Crystal  Space group  System  Functional  Electronic DOS in a window of about ±0.4 eV centered on the Fermi energy [states/eV per atom]
Zr3IrCoNiAl3  P3, #143  neutral antisite Ir on the Zr sublattice (Ir_Zr), 27-atom cell  r²SCAN  0.550
ordered Sn0.5Ge0.25Si0.25  Cm, #8  neutral Ge monovacancy (V_Ge) (next to 4 Sn), 24-atom cell  HISS  0.146